crystal & space group & case & method & remark & binding energy to the dislocation in charge state +2 (positive = attractive) [eV] & binding energy to the dislocation in charge state +1 (positive = attractive) [eV] & binding energy to the dislocation in charge state 0 (positive = attractive) [eV] \\
\hline
cubic SiC (carborundum) & F$\bar{4}$3m & C vacancy at the Si-core 90° Shockley partial, Burgers vector 1/6⟨112⟩, line along ⟨110⟩, glide plane (111), core structure: glide set, with the double-period reconstruction, one defect per 12.3 Å of line & r²SCAN & this method missed its lab check in Si & 1.37 & 1.99 & 2.60 \\